DFT results

crystal & space group & case & functional & remark & result \\
\hline
amorphous In-Ga-Zn-O (In:Ga:Zn = 3:1:2) & - & In atom (with a share of the trapped electrons; neighbours O at 2.18, 2.25, 2.26, 2.36 and 2.43 Å; nearest metal Zn at 2.84 Å; 1.83 Å from the defect) at an O vacancy (charge 0; the missing O was bonded to 1 In and 2 Zn; nearest metals Zn at 1.7 Å, Zn at 1.8 Å, In at 1.8 Å, In at 3.2 Å and Ga at 3.5 Å) & HSE06 ΔSCF on r²SCAN geometries & not checked against measurements; a learned potential made the glass & In 3d BE shift vs. mean In BE of the defect-free film -0.05 eV \\
amorphous In-Ga-Zn oxide (In:Ga:Zn = 4:2:3) & - & In atom (with a share of the trapped electrons; neighbours O at 2.12, 2.15 and 2.26 Å; nearest metal Zn at 2.80 Å; 1.91 Å from the defect) at an O vacancy (charge 0; the missing O was bonded to 2 In and 2 Zn; nearest metals Zn at 1.8 Å, In at 1.9 Å, Zn at 2.1 Å, In at 2.4 Å and Ga at 3.4 Å) & LAK ΔSCF on r²SCAN geometries & not checked against measurements; a learned potential made the glass & In 3d BE shift vs. mean In BE of the defect-free film -0.32 eV \\
amorphous In-Ga-Zn-O (In:Ga:Zn = 3:1:1) & - & In atom (neighbours O at 2.14, 2.17, 2.23, 2.26 and 2.35 Å; H at 1.85 Å; nearest metal Zn at 3.11 Å; 1.85 Å from the defect) at interstitial H (charge -1; as H on metal; nearest metals In at 1.8 Å, In at 2.0 Å, Ga at 3.2 Å, Zn at 3.3 Å and Ga at 3.5 Å) & HSE06 ΔSCF on r²SCAN geometries & not checked against measurements; a learned potential made the glass; usually not the lowest form at this charge; without the cell's charged background, about 0.2 eV higher per unit of positive charge & In 3d BE shift vs. mean In BE of the defect-free film -0.11 eV \\
a-In-Zn-O (cation ratio In:Zn = 5:1) & - & In atom (neighbours O at 2.13, 2.15, 2.15 and 2.19 Å; H at 2.01 Å; nearest metal Zn at 3.01 Å; 1.67 Å from the defect) at an O vacancy holding one H (charge -1; as H on metal; the missing O was bonded to 3 In; nearest metals In at 1.7 Å, In at 2.0 Å, In at 2.3 Å, In at 2.9 Å and Zn at 3.4 Å) & r²SCAN ΔSCF & not checked against measurements; a learned potential made the glass; the structure isn't a minimum in HSE06; it may ionize in a larger cell; metals trap two of the electrons, and in HSE06 such forms are almost never as stable as charge +1; without the cell's charged background, about 0.2 eV higher per unit of positive charge & In 3d BE shift vs. mean In BE of the defect-free film 0.41 eV \\
a-In-Zn-O (cation ratio In:Zn = 1:5) & - & random atom, defect-free & r²SCAN ΔSCF & not checked against measurements; a learned potential made the glass & average In 3d binding energy shift of 12 sites with respect to the In average in the defect-free film -0.19 eV; In 3d binding energy minus its mean over In atoms in the defect-free film, lowest of 12 sites -0.56 eV; highest In 3d core-level shift among 12 sites, relative to the mean In 3d binding energy of the defect-free film 0.36 eV; dispersion (1 s.d.) of indium 3d core-level shifts among 12 sites 0.27 eV; avg. ΔBE(In 3d) (4 sites bonded to 5 O, vs. mean In BE of the defect-free film) -0.24 eV; avg. ΔBE(In 3d) (6 sites bonded to 6 O, vs. mean In BE of the defect-free film) -0.31 eV \\
wurtzite gallium mononitride & P6$_3$mc & gallium-site indium neighboring gallium-site beryllium, charge -1, atom: In with 4 N at 2.09 to 2.13 Å, part of the defect & PBEsol ΔSCF on r²SCAN geometries & such values missed their lab check, which had only other elements & ΔE$_B$(In 3d) relative to In_Ga (q = 0) -0.43 eV \\
amorphous In-Ga-Zn-O (In:Ga:Zn = 1:1:2) & - & In atom (neighbours O at 2.08, 2.11, 2.17, 2.18, 2.26 and 2.28 Å; nearest metal In at 3.09 Å; 2.71 Å from the defect) at interstitial H (charge +1; as a hydroxyl; nearest metals In at 2.7 Å, In at 2.8 Å, Zn at 2.9 Å, Zn at 2.9 Å and Ga at 3.1 Å) & HSE06 ΔSCF on r²SCAN geometries & not checked against measurements; a learned potential made the glass; without the cell's charged background, about 0.2 eV higher per unit of positive charge & In 3d BE shift vs. mean In BE of the defect-free film -0.28 eV \\
a-In-Zn-O (cation ratio In:Zn = 2:1) & - & In atom (neighbours O at 2.10, 2.19, 2.21 and 2.28 Å; H at 1.81 Å; nearest metal In at 3.02 Å; 1.81 Å from the defect) at an O vacancy holding two H (charge 0; as two H on metals; the missing O was bonded to 4 In; nearest metals In at 2.1 Å, In at 2.3 Å, In at 2.4 Å, In at 2.8 Å and Zn at 3.7 Å) & r²SCAN ΔSCF & not checked against measurements; a learned potential made the glass & In 3d BE shift vs. mean In BE of the defect-free film 0.22 eV \\
amorphous In-Ga-Zn-O (In:Ga:Zn = 3:2:1) & - & In atom (with a share of the trapped electrons; neighbours O at 2.08, 2.13 and 2.18 Å; nearest metal In at 2.95 Å; 4.0 Å from the defect) at an O vacancy holding one H (charge -1; as H on metal; the missing O was bonded to 2 In, 1 Ga and 1 Zn; nearest metals Ga at 1.9 Å, Zn at 2.1 Å, In at 2.2 Å, In at 2.4 Å and In at 3.6 Å) & r²SCAN ΔSCF & not checked against measurements; a learned potential made the glass; it may ionize in a larger cell; metals trap two of the electrons, and in HSE06 such forms are almost never as stable as charge +1; without the cell's charged background, about 0.2 eV higher per unit of positive charge & In 3d BE shift vs. mean In BE of the defect-free film -0.80 eV \\
amorphous In-Ga oxide (In:Ga = 1:2) & - & In atom (neighbours O at 2.06, 2.09, 2.09, 2.18, 2.40 and 2.53 Å; nearest metal Ga at 2.95 Å; 2.69 Å from the defect) at interstitial H (charge +1; as a hydroxyl; nearest metals Ga at 2.5 Å, In at 2.6 Å, Ga at 2.6 Å, In at 2.7 Å and In at 2.9 Å) & r²SCAN ΔSCF & not checked against measurements; a learned potential made the glass; without the cell's charged background, about 0.2 eV higher per unit of positive charge & In 3d BE shift vs. mean In BE of the defect-free film 0.55 eV \\
amorphous In-Ga-Zn-O (In:Ga:Zn = 1:3:2) & - & In atom (with a share of the trapped electrons; neighbours O at 2.13, 2.16, 2.20 and 2.43 Å; nearest metal Zn at 2.80 Å; 2.62 Å from the defect) at interstitial H (charge -1; as a hydroxyl; nearest metals Zn at 2.3 Å, Zn at 2.4 Å, Ga at 2.6 Å, In at 2.6 Å and In at 3.0 Å) & r²SCAN ΔSCF & not checked against measurements; a learned potential made the glass; metals trap two of the electrons, and in HSE06 such forms are almost never as stable as charge +1; without the cell's charged background, about 0.2 eV higher per unit of positive charge & In 3d BE shift vs. mean In BE of the defect-free film -0.37 eV \\
a-In-Ga-O (cation ratio In:Ga = 2:1) & - & In atom (neighbours O at 2.08, 2.09, 2.14 and 2.19 Å; H at 1.83 Å; nearest metal In at 3.29 Å; 1.83 Å from the defect) at two interstitial H from a split H2 (charge 0; as one H on metal and a hydroxyl; the metals nearest to either H are In at 1.8 Å, Ga at 2.6 Å, In at 2.7 Å, In at 2.7 Å and In at 2.8 Å) & LAK ΔSCF on r²SCAN geometries & not checked against measurements; a learned potential made the glass & In 3d BE shift vs. mean In BE of the defect-free film -0.14 eV \\
a-In-Ga-O (cation ratio In:Ga = 1:5) & - & metal atom (of those within 4 Å) whose 1s level changes most at interstitial H (charge +1) & HSE06 ΔSCF on r²SCAN geometries & not checked against measurements; a learned potential made the glass; without the cell's charged background, about 0.2 eV higher per unit of positive charge; some sites include a lasting rearrangement of the glass & lowest In 3d binding energy shift among 8 In sites with respect to the In average in the defect-free film -0.38 eV; In 3d binding energy minus its mean over In atoms in the defect-free film, highest of 8 sites where the atom in question is In 0.37 eV; avg. ΔBE(In 3d) (3 sites bonded to 5 O, vs. mean In BE of the defect-free film) 0.03 eV; avg. ΔBE(In 3d) (5 sites bonded to 6 O, vs. mean In BE of the defect-free film) -0.10 eV \\
amorphous In-Ga-Zn-O (In:Ga:Zn = 5:1:3) & - & In atom (neighbours O at 2.10, 2.12, 2.20 and 2.22 Å; H at 1.83 Å; nearest metal In at 3.04 Å; 1.83 Å from the defect) at an O vacancy with one H 2.5 Å away (charge -1; as H on metal; the missing O was bonded to 3 In and 1 Zn; the metals nearest to the vacant site are In at 1.6 Å, In at 1.8 Å, Zn at 2.7 Å, In at 2.7 Å and In at 3.3 Å) & r²SCAN ΔSCF & not checked against measurements; a learned potential made the glass; metals trap two of the electrons, and in HSE06 such forms are almost never as stable as charge +1; without the cell's charged background, about 0.2 eV higher per unit of positive charge & In 3d BE shift vs. mean In BE of the defect-free film -0.36 eV \\
amorphous In-Ga-Zn oxide (In:Ga:Zn = 1:3:6) & - & metal with a share of the trapped electrons at an O vacancy (charge 0) & HSE06 ΔSCF on r²SCAN geometries & not checked against measurements; a learned potential made the glass; some sites may ionize in a larger cell & In 3d XPS binding-energy shift from the element's average in the defect-free film (mean over 5 In-occupied sites) -0.38 eV; lowest In 3d binding energy shift among 5 In sites with respect to the In average in the defect-free film -0.88 eV; In 3d binding energy minus its mean over In atoms in the defect-free film, highest of 5 sites where the atom in question is In 0.11 eV; 1σ spread of the In 3d core-level binding-energy shift over 5 sites where that atom is In 0.40 eV \\
amorphous Al2O3 on amorphous InGaZnO4 & - & In atom (bonded to 5 O at 2.07 to 2.19 Å; 2.7 Å from the defect's centre; 6.1 Å into the amorphous InGaZnO4 from the interface) at an O vacancy with added 2 H (charge +4; 6.3 Å into the amorphous InGaZnO4 from the interface) in a stack & HSE06 ΔSCF & atoms' shifts narrowly missed their lab check; one small model of the interface; includes a wider rearrangement of the stack; an unsure alignment; the passivant doesn't stay bonded at the defect & ΔE$_B$(In 3d) referenced to the average line position inside the a-InGaZnO$_4$ layer without the defect 0.79 eV \\
amorphous In-Ga-Zn-O (In:Ga:Zn = 5:1:6) & - & metal with a share of the trapped electrons at an O vacancy holding one H (charge -1; with two electrons trapped on metals) & r²SCAN ΔSCF & not checked against measurements; a learned potential made the glass; without the cell's charged background, about 0.2 eV higher per unit of positive charge; most sites may ionize in a larger cell; some sites aren't minima in HSE06; some sites include a lasting rearrangement of the glass; most sites are probably less stable than at charge +1 & In 3d XPS binding-energy shift from the element's average in the defect-free film (mean over 29 In-occupied sites) -0.36 eV; lowest In 3d binding energy shift among 29 In sites with respect to the In average in the defect-free film -0.96 eV; In 3d binding energy minus its mean over In atoms in the defect-free film, highest of 29 sites where the atom in question is In 0.20 eV; avg. ΔBE(In 3d) (10 sites bonded to 3 O, vs. mean In BE of the defect-free film) -0.31 eV; In 3d XPS binding energy shift from the indium average of the defect-free film, mean of the 5 sites coordinated to 3 O and 1 H -0.40 eV; avg. ΔBE(In 3d) (11 sites bonded to 4 O, vs. mean In BE of the defect-free film) -0.39 eV \\
a-HfO$_2$/a-InGa$_3$Zn$_2$O$_8$ stack & - & In atom (bonded to 6 O at 2.12 to 2.23 Å; 1.2 Å from the defect's centre; 2.2 Å into the amorphous InGa3Zn2O8 from the interface) at a Ga vacancy with added 3 H (charge +3; spin moment 1 μB; 2.4 Å into the amorphous InGa3Zn2O8 from the interface) in a stack & HSE06 ΔSCF & atoms' shifts narrowly missed their lab check; one small model of the interface; the mean of any spin-split line; includes a wider rearrangement of the stack; an unsure alignment; atoms move off their sites & ΔE$_B$(In 3d) referenced to the average line position inside the a-InGa$_3$Zn$_2$O$_8$ layer without the defect 0.86 eV \\
amorphous SiO2 on amorphous InGaZnO4 (model 2) & - & In atom (bonded to 5 O at 2.07 to 2.48 Å and 1 N at 2.12 Å; bonded to the added N; 0.3 Å into the amorphous InGaZnO4 from the interface) at an O vacancy with added N (charge +1; 1.6 Å into the amorphous SiO2 from the interface) in a stack & HSE06 ΔSCF & atoms' shifts narrowly missed their lab check; one small model of the interface & defect-induced shift in the In 3d binding energy of the same atom 0.29 eV \\
amorphous In-Ga-Zn-O (In:Ga:Zn = 10:1:1) & - & In atom (with a share of the trapped electrons; neighbours O at 2.25, 2.26, 2.26 and 2.36 Å; nearest metal Zn at 3.04 Å; 1.9 Å from the defect) at an O vacancy with one H 2.6 Å away (charge -1; as H on metal; the missing O was bonded to 3 In; the metals nearest to the vacant site are In at 1.9 Å, In at 2.2 Å, In at 2.3 Å, In at 2.9 Å and Zn at 3.2 Å) & r²SCAN ΔSCF & not checked against measurements; a learned potential made the glass; it may ionize in a larger cell; metals trap two of the electrons, and in HSE06 such forms are almost never as stable as charge +1; without the cell's charged background, about 0.2 eV higher per unit of positive charge & In 3d BE shift vs. mean In BE of the defect-free film -0.15 eV \\
ZB indium monophosphide & - & phosphorus-site vacancy neighboring phosphorus-site nitrogen, charge +3, atom: In with 1 N at 2.16 Å, 2 P at 2.53 Å and 1 In at 3.40 Å, 2.2 Å from the defect & HSE06 ΔSCF on r²SCAN geometries & such values missed their lab check, which had only other elements; one k-point can split like atoms by about 0.3 eV & ΔE$_B$(In 3d) relative to the perfect crystal 1.48 eV \\
amorphous In-Zn oxide (In:Zn = 1:2) & - & In atom (neighbours O at 2.03, 2.09, 2.11, 2.21 and 2.28 Å; nearest metal Zn at 2.92 Å), defect-free, quenched sample 4 & LAK ΔSCF on r²SCAN geometries & not checked against measurements; a learned potential made the glass & In 3d BE shift vs. mean In BE of the defect-free film -0.04 eV \\
amorphous In-Ga-Zn-O (In:Ga:Zn = 2:1:3) & - & In atom (with a share of the trapped electrons; neighbours O at 2.07, 2.11, 2.21 and 2.64 Å; nearest metal In at 2.74 Å; 3.52 Å from the defect) at interstitial H (charge -1; as a hydroxyl; nearest metals Zn at 2.4 Å, Zn at 2.5 Å, Ga at 2.5 Å, In at 2.8 Å and Ga at 3.0 Å) & r²SCAN ΔSCF & not checked against measurements; a learned potential made the glass; metals trap two of the electrons, and in HSE06 such forms are almost never as stable as charge +1; includes a lasting rearrangement of the glass; without the cell's charged background, about 0.2 eV higher per unit of positive charge & In 3d BE shift vs. mean In BE of the defect-free film -0.13 eV \\
a-In-Ga-O (cation ratio In:Ga = 3:1) & - & In atom (neighbours O at 2.08, 2.14, 2.19, 2.22, 2.22 and 2.23 Å; nearest metal In at 3.15 Å; 2.58 Å from the defect) at interstitial H (charge +1; as a hydroxyl; nearest metals In at 2.6 Å, In at 2.6 Å, In at 2.6 Å, In at 2.8 Å and In at 3.2 Å) & r²SCAN ΔSCF & not checked against measurements; a learned potential made the glass; includes a lasting rearrangement of the glass; without the cell's charged background, about 0.2 eV higher per unit of positive charge & In 3d BE shift vs. mean In BE of the defect-free film -0.28 eV \\